{"compound": "Ba₂Ga₅Sn₃", "space_group": "C2/c, monoclinic", "method": "r2SCAN", "elastic constant C44 [GPa]": 28.9, "elastic constant C55 [GPa]": 15.1, "elastic constant C66 [GPa]": 35.7, "elastic constant C15 [GPa]": 11.1, "elastic constant C25 [GPa]": -2.7, "elastic constant C35 [GPa]": -9.2}
{"compound": "Mg₂Ga₂Se₃S₂", "space_group": "P-3m1, trigonal", "method": "r²SCAN+rVV10", "elastic constant C11 [GPa]": 108, "elastic constant C12 [GPa]": 36.5, "elastic constant C13 [GPa]": 14.6, "elastic constant C33 [GPa]": 56.2, "elastic constant C44 [GPa]": 14.6, "elastic constant C14 [GPa]": 1.1}
{"compound": "Pd₂Ag₃Au₆", "space_group": "C2/m, monoclinic", "method": "r2SCAN", "elastic constant C44 [GPa]": 42.6, "elastic constant C55 [GPa]": 33.1, "elastic constant C66 [GPa]": 23.2, "elastic constant C15 [GPa]": 5.2, "elastic constant C25 [GPa]": 9.8, "elastic constant C35 [GPa]": -15.9}
{"compound": "W₂Fe₃P", "space_group": "P6₃/mmc, hexagonal", "method": "r2SCAN", "elastic constant C11 [GPa]": 410, "elastic constant C12 [GPa]": 156, "elastic constant C13 [GPa]": 145, "elastic constant C33 [GPa]": 434, "elastic constant C44 [GPa]": 102}
{"compound": "Tl₃Ba₂US₆", "space_group": "C2/m, monoclinic", "method": "r²SCAN+rVV10", "elastic constant C46 [GPa]": 9.0}
{"compound": "Y4PdCu3", "space_group": "Pmm2", "method": "r2SCAN", "elastic constant C11 [GPa]": 92.4, "elastic constant C12 [GPa]": 58.6, "elastic constant C13 [GPa]": 63.4, "elastic constant C22 [GPa]": 109, "elastic constant C23 [GPa]": 65.3, "elastic constant C33 [GPa]": 99.6}
{"compound": "LiScGeO₄", "space_group": "Pnma, orthorhombic", "method": "r2SCAN", "elastic constant C11 [GPa]": 191, "elastic constant C12 [GPa]": 59.1, "elastic constant C13 [GPa]": 57.4, "elastic constant C22 [GPa]": 201, "elastic constant C23 [GPa]": 52.5, "elastic constant C33 [GPa]": 209}
{"compound": "Y2NiAu", "space_group": "P21/m", "method": "r2SCAN", "elastic constant C46 [GPa]": -0.9}
{"compound": "Ba2LaAlSe5", "space_group": "Cmc21", "method": "r²SCAN+rVV10", "elastic constant C11 [GPa]": 84.7, "elastic constant C12 [GPa]": 25.9, "elastic constant C13 [GPa]": 30.3, "elastic constant C22 [GPa]": 50.7, "elastic constant C23 [GPa]": 29.5, "elastic constant C33 [GPa]": 52.7}
{"compound": "MnTa4C2S4", "space_group": "P2/m", "method": "r2SCAN", "elastic constant C46 [GPa]": -8.3}
{"compound": "BaMnV₂O₈", "space_group": "C2/m, monoclinic", "method": "r²SCAN+U", "elastic constant C11 [GPa]": 78.7, "elastic constant C12 [GPa]": 41.0, "elastic constant C13 [GPa]": 24.4, "elastic constant C22 [GPa]": 177, "elastic constant C23 [GPa]": 57.0, "elastic constant C33 [GPa]": 114}
{"compound": "Zr4IrZn3", "space_group": "Pmmm", "method": "r2SCAN", "elastic constant C11 [GPa]": 153, "elastic constant C12 [GPa]": 116, "elastic constant C13 [GPa]": 126, "elastic constant C22 [GPa]": 201, "elastic constant C23 [GPa]": 56.8, "elastic constant C33 [GPa]": 223}
{"compound": "Ti₃Ga₇", "space_group": "C2/m, monoclinic", "method": "r2SCAN", "elastic constant C46 [GPa]": -1.5}
{"compound": "TiTaMoCo", "space_group": "F-43m, cubic", "method": "r2SCAN", "elastic constant C11 [GPa]": 358, "elastic constant C12 [GPa]": 117, "elastic constant C44 [GPa]": 84.6}
{"compound": "Cu₂FeF₆", "space_group": "P2₁/c, monoclinic", "method": "r²SCAN+U", "elastic constant C44 [GPa]": 28.0, "elastic constant C55 [GPa]": 23.1, "elastic constant C66 [GPa]": 23.8, "elastic constant C15 [GPa]": 0.7, "elastic constant C25 [GPa]": 2.2, "elastic constant C35 [GPa]": 2.9}
{"compound": "Y₂Rh₄Cu₂B", "space_group": "I4/mmm, tetragonal", "method": "r2SCAN", "elastic constant C11 [GPa]": 281, "elastic constant C12 [GPa]": 83.0, "elastic constant C13 [GPa]": 122, "elastic constant C33 [GPa]": 234, "elastic constant C44 [GPa]": 53.3, "elastic constant C66 [GPa]": 53.0}